compound; symmetry; case; theory; remark; isotropic ⁹⁵Mo hyperfine coupling a [MHz]; axial ⁹⁵Mo hyperfine coupling b (A∥ = a + 2b) [MHz]
diamond cubic Si; Fd-3m; interstitial Mo, charge +1, spin 1/2, about C3v symmetry, nucleus: Mo with 10 Si at 2.43 to 2.80 Å, part of the defect and with the most spin; DD-PBE0 on HSE06 geometries; "transition-metal guests' couplings missed their lab check; sensitive to the k-mesh; rough, as it's sensitive to the k-mesh; the orbital term is left out, and may be large"; 21.7; -7.78
monoclinic hafnia; P2_1/c, no. 14; Mo-for-Hf substitution (MoHf), charge -2, spin 1, about C1 symmetry, nucleus: Mo with 6 O at 2.06 to 2.36 Å, part of the defect and with the most spin; r²SCAN on HSE06 geometries; "transition-metal guests' couplings missed their lab check; this charge is never the stable one; the orbital term is left out, and may be large"; 106; -10.3